First-principles data

With DD-PBE0 on HSE06 geometries, we obtain for a Cu-for-Al substitution (Cu_Al) in α-Al2O3 (R-3c, No. 167) (charge -1, spin 1/2, about C1 symmetry, nucleus: Cu with 6 O at 1.92 to 2.16 Å, part of the defect and with the most spin) (remark: transition-metal guests' couplings missed their lab check; much of the isotropic part may be the PAW potential's error; the orbital term is left out, and may be large) an isotropic ⁶³Cu hyperfine coupling a of -250 MHz. Calculations on tetragonal SnO2 (P42/mnm) with 6.25% of the Sn atoms replaced by Nb (1.7×10²¹ cm⁻³) (periodic dopants in charge state q = 0, undoped lattice parameters from r2SCAN, w/o SOC) with LAK on r²SCAN geometries (remark: the same calculation in HSE06 missed its lab check; dopant states pin the Fermi level, so the carrier count is an estimate) yield a rise of the absorption edge (undoped host with as many electrons in rigid bands) of 0.392 eV, an optical effective mass (undoped host with as many electrons in rigid bands) of 0.282 m_e and a unscreened plasma energy (undoped host with as many electrons in rigid bands) of 0.769 eV. Calculations on the third transition state in the aqueous cleavage of the Ge-O bond of GeCl(OH)2-OGeH3 (a cluster model of GeO2) by acid hydrolysis with H3O⁺ (3 further explicit waters, etchant at 1 mol/L, associative path; at this point: Ge-O breaks) with B3LYP-D4/C-PCM yield a Ge-O distance (bond to the leaving group) of 2.425 Å and a magnitude of the imaginary frequency of 78 cm-1. Calculations on the As-N pair (As_Si–N_Si) in diamond cubic Si (Fd-3m, No. 227) (ground-state configuration in each charge state) with r2SCAN yield a lowest principal value of the elastic dipole (positive if it expands the crystal) (charge 0) of -19.0 eV, a middle principal value of the elastic dipole (positive if it expands the crystal) (charge 0) of -19.0 eV and a highest principal value of the elastic dipole (positive if it expands the crystal) (charge 0) of 4.4 eV. Calculations on gaseous RuF3Cl (name: chlorotrifluororuthenium) with ωB97M-V//ωB97X-D3(BJ) (remark: a ground state's spin is unsure; spin-contaminated) yield a Cl 3p share of the orbital emptied by vertical ionization of 72 %, a Ru 4d share of the orbital emptied by vertical ionization of 20 %, a F 2p share of the orbital emptied by vertical ionization of 7 % and a root-mean-square radius of the orbital emptied by vertical ionization of 1.6 Å. Calculations on an Al atom (bonded to 6 O at 1.84 to 2.03 Å; 6.1 Å into the amorphous Al2O3 from the interface) in a stack of Al2O3 on As-terminated GaAs(001) with r²SCAN ΔSCF on HSE06 geometries (remark: atoms' shifts narrowly missed their lab check; one small model of the interface; the frozen core made Al's shifts 12% off in test molecules) yield a core-level Al 2p binding-energy shift (relative to the mean line inside the amorphous Al2O3) of 0.00 eV. With B2GP-PLYP-D3(BJ)//ωB97X-D3(BJ), we obtain for gas-phase negative ion formation via e⁻ + YBr2 → YBr⁻ + Br (remark: not checked against measurements) a thermochemical threshold energy at 0 K of 3.80 eV. Calculations on the reaction Y(CH3)* + 2 F* → Y vacancy + YF2(CH3)(g) at a top Y atom (originally bonded to 8 F) on (010) facet of YF3 (A = 1.66 nm² per surface cell) with HSE06-D3(BJ)//r²SCAN+rVV10 (remark: not checked against measurements) yield a desorption energy of the etch product of 5.79 eV.